Simulation summary

compound, space group, method, result
Ni4Pd3Cu3La2, "Cmmm, #65", MACE-MPA-0 (machine-learned potential), Voigt–Reuss–Hill shear modulus 48.92 GPa; E_VRH 129.1 GPa; highest Γ-point phonon frequency of the simulation cell 276.2 cm^-1; mixing enthalpy with respect to P6/mmm LaPd3Ni2 and P6/mmm LaCu3Ni2 -29.80 meV per atom; νH 0.319; longitudinal sound velocity vl (polycrystalline) 4.605 km/s
Mn2CuGeO6, "R3, #146", PET-OMat-S (machine-learned potential), Voigt–Reuss–Hill shear modulus 37.19 GPa; E_VRH 102.7 GPa; second-order elastic constant C11 255.0 GPa; second-order elastic constant C12 133.2 GPa; second-order elastic constant C13 82.85 GPa; second-order elastic constant C33 208.8 GPa
Cu8Co, "I4/mmm, #139", EAM (force field), Voigt–Reuss–Hill shear modulus 50.91 GPa; E_VRH 135.6 GPa; second-order elastic constant C11 222.6 GPa; second-order elastic constant C12 63.11 GPa; second-order elastic constant C13 116.8 GPa; second-order elastic constant C33 169.0 GPa
Rh2Cr, "P-62m, #189", MACE-MPA-0 (machine-learned potential), Voigt–Reuss–Hill shear modulus 109.8 GPa; E_VRH 286.8 GPa; second-order elastic constant C11 392.0 GPa; second-order elastic constant C12 181.2 GPa; second-order elastic constant C13 153.7 GPa; second-order elastic constant C33 456.9 GPa